Compound	Symmetry	System	Method	Remark	Result
Ru (ruthenium)	P6$_{3}$/mmc, no. 194	Mg randomly substituted for Ru, concentration of 12.0 per 100 host sites, no thermal vibrations, isotropic average	r2SCAN + Kubo-Greenwood on PBEsol geometries	-	residual electrical resistivity 66.0 μΩ cm; specific residual resistivity of the defects ρ$_{0}$/c 5.5 μΩ cm per % of sites
Ni$_{2}$Al$_{3}$	P$\bar{3}$m1, no. 164	C randomly substituted for Ni, c = 6.0/100 per lattice site, or 15% relative to Ni sites only, static ions, directional average	PBEsol + Kubo-Greenwood	many defects may have changed form on relaxing; a cell changed shape, which a film might not allow	residual electrical resistivity 115 μΩ cm; specific residual resistivity of the defects ρ$_{0}$/c 19 μΩ cm per % of sites
amorphous Ru65Nb35	-	melt-quenched, atoms at rest	PBEsol + Kubo-Greenwood	the same calculation in r2SCAN missed its lab check on glasses; a learned potential made the glass	residual electrical resistivity 115 μΩ cm
Al	Fm-3m	randomly placed Ti atoms on Al sites, 12.0 per 100 lattice sites, atoms at rest, averaged over directions	LDA + Kubo-Greenwood on PBEsol geometries	-	residual electrical resistivity 67.6 μΩ cm; specific residual resistivity of the defects ρ$_{0}$/c 5.6 μΩ cm per % of sites
Rh (rhodium)	Fm$\bar{3}$m, no. 225	S randomly substituted for Rh, concentration of 12.0 per 100 host sites, no thermal vibrations, isotropic average	LDA + Kubo-Greenwood on PBEsol geometries	many defects may have changed form on relaxing; not fully relaxed	residual electrical resistivity 48.8 μΩ cm; specific residual resistivity of the defects ρ$_{0}$/c 4.1 μΩ cm per % of sites
CoSi$_{2}$ (cobalt disilicide)	Fm$\bar{3}$m, no. 225	Cu randomly substituted for Co, c = 2.9/100 per lattice site, or 9% relative to Co sites only, static ions, directional average	PBEsol + Kubo-Greenwood	the extrapolation to zero broadening is over 20% unsure	residual electrical resistivity 4.9 μΩ cm; specific residual resistivity of the defects ρ$_{0}$/c 1.7 μΩ cm per % of sites
W (tungsten)	Im$\bar{3}$m, no. 229	Ru randomly substituted for W, concentration of 3.0 per 100 host sites, no thermal vibrations, isotropic average	r2SCAN + Kubo-Greenwood on PBEsol geometries	-	residual electrical resistivity 11.4 μΩ cm; specific residual resistivity of the defects ρ$_{0}$/c 3.8 μΩ cm per % of sites
Ni$_{30}$Al$_{45}$N$_{25}$ in amorphous form	-	simulated melt quench, clamped nuclei	r2SCAN + Kubo-Greenwood on PBEsol geometries	this method missed its lab check on glasses; the true value may be far higher, owing to localization; its elements have begun to separate, so it may depend on the cell's size; not fully relaxed; a learned potential made the glass	residual electrical resistivity 357 μΩ cm
RhSi (rhodium silicide)	Pnma, no. 62	Rh randomly substituted for Si, c = 12.0/100 per lattice site, or 24% relative to Si sites only, static ions, directional average	r2SCAN + Kubo-Greenwood on PBEsol geometries	the host has few or slow carriers, so it may be off severalfold; the lattice partly rebuilt itself on relaxing; a cell changed shape, which a film might not allow; not fully relaxed	residual electrical resistivity 181 μΩ cm; specific residual resistivity of the defects ρ$_{0}$/c 15 μΩ cm per % of sites
Co$_{50}$W$_{50}$ in amorphous form	-	quenched melt, moments initialised ferromagnetically, frozen lattice, total from two parallel spin currents	r2SCAN + Kubo-Greenwood on PBEsol geometries	the same calculation in PBEsol missed its lab check on glasses; spin mixing could raise it; this functional tends to overestimate metals' moments; a learned potential made the glass	residual electrical resistivity 139 μΩ cm
Ti$_{72}$W$_{18}$N$_{10}$ in amorphous form	-	simulated melt quench, clamped nuclei	LDA + Kubo-Greenwood on PBEsol geometries	the same calculation in r2SCAN missed its lab check on glasses; a learned potential made the glass	residual electrical resistivity 147 μΩ cm
Al$_{3}$Sc (scandium trialuminide)	Pm$\bar{3}$m, no. 221	Ti randomly substituted for Sc, c = 5.8/100 per lattice site, or 23% relative to Sc sites only, static ions, directional average	LDA + Kubo-Greenwood on PBEsol geometries	the extrapolation to zero broadening is over 20% unsure	residual electrical resistivity 9.4 μΩ cm; specific residual resistivity of the defects ρ$_{0}$/c 1.6 μΩ cm per % of sites
NiAl	Pm-3m	randomly placed Rh atoms on Ni sites, 11.8 per 100 lattice sites, or 24% of the Ni sites, atoms at rest, averaged over directions	r2SCAN + Kubo-Greenwood on PBEsol geometries	-	residual electrical resistivity 22.1 μΩ cm; specific residual resistivity of the defects ρ$_{0}$/c 1.9 μΩ cm per % of sites
Ta (tantalum)	Im$\bar{3}$m, no. 229	Hf randomly substituted for Ta, concentration of 3.0 per 100 host sites, no thermal vibrations, isotropic average	PBEsol + Kubo-Greenwood	-	residual electrical resistivity 2.9 μΩ cm; specific residual resistivity of the defects ρ$_{0}$/c 0.97 μΩ cm per % of sites
Zr$_{3}$Al in amorphous form	-	simulated melt quench, clamped nuclei	PBEsol + Kubo-Greenwood	the same calculation in r2SCAN missed its lab check on glasses; a learned potential made the glass	residual electrical resistivity 146 μΩ cm
RuAl (ruthenium aluminide)	Pm$\bar{3}$m, no. 221	In randomly substituted for Ru, c = 2.8/100 per lattice site, or 6% relative to Ru sites only, static ions, directional average	LDA + Kubo-Greenwood on PBEsol geometries	-	residual electrical resistivity 20.8 μΩ cm; specific residual resistivity of the defects ρ$_{0}$/c 7.3 μΩ cm per % of sites
Ir (iridium)	Fm$\bar{3}$m, no. 225	Mo randomly substituted for Ir, concentration of 5.8 per 100 host sites, no thermal vibrations, isotropic average	LDA + Kubo-Greenwood on PBEsol geometries	spin-orbit coupling, which is left out, would probably raise it	residual electrical resistivity 10.7 μΩ cm; specific residual resistivity of the defects ρ$_{0}$/c 1.9 μΩ cm per % of sites
LaSi$_{2}$ (lanthanum disilicide)	I4$_{1}$/amd, no. 141	randomly distributed Si vacancies, c = 6.2/100 per lattice site, or 9% relative to Si sites only, static ions, directional average	LDA + Kubo-Greenwood on PBEsol geometries	from only one cell	residual electrical resistivity 87.9 μΩ cm; specific residual resistivity of the defects ρ$_{0}$/c 14 μΩ cm per % of sites
Al$_{3}$Y	P6$_{3}$/mmc, no. 194	randomly distributed Y vacancies, c = 6.2/100 per lattice site, or 25% relative to Y sites only, static ions, directional average	LDA + Kubo-Greenwood on PBEsol geometries	a cell changed shape, which a film might not allow	residual electrical resistivity 77.3 μΩ cm; specific residual resistivity of the defects ρ$_{0}$/c 12 μΩ cm per % of sites
Mo	Im-3m	randomly placed Sn atoms on Mo sites, 6.0 per 100 lattice sites, atoms at rest, averaged over directions	LDA + Kubo-Greenwood on PBEsol geometries	-	residual electrical resistivity 46.7 μΩ cm; specific residual resistivity of the defects ρ$_{0}$/c 7.8 μΩ cm per % of sites
TiSi$_{2}$ (titanium disilicide)	Fddd, no. 70	In randomly substituted for Si, c = 2.9/100 per lattice site, or 4% relative to Si sites only, static ions, directional average	LDA + Kubo-Greenwood on PBEsol geometries	-	residual electrical resistivity 18.0 μΩ cm; specific residual resistivity of the defects ρ$_{0}$/c 6.3 μΩ cm per % of sites
CoAl (cobalt aluminide)	Pm$\bar{3}$m, no. 221	site-exchange disorder, LRO parameter S = 0.00 (S = 1 ordered, S = 0 random), ferromagnetic starting moments, static lattice, direction-averaged, two-current model with spin channels in parallel	PBEsol + Kubo-Greenwood	not checked against measurements; spin mixing could raise it; the lattice partly rebuilt itself on relaxing; a cell changed shape, which a film might not allow	residual electrical resistivity 148 μΩ cm
Co$_{20}$Si$_{80}$ in amorphous form	-	quenched melt, moments initialised ferromagnetically, frozen lattice, total from two parallel spin currents	PBEsol + Kubo-Greenwood	this method missed its lab check on glasses; spin mixing could raise it; such Si-rich glasses come out far too low; not fully relaxed; a learned potential made the glass	residual electrical resistivity 196 μΩ cm
CuAl$_{2}$ (copper dialuminide)	I4/mcm, no. 140	random distribution of interstitial fluorine, concentration of 6.2 per 100 host sites, no thermal vibrations, isotropic average	LDA + Kubo-Greenwood on PBEsol geometries	not checked against measurements	residual electrical resistivity 20.0 μΩ cm; specific residual resistivity of the defects ρ$_{0}$/c 3.2 μΩ cm per % of sites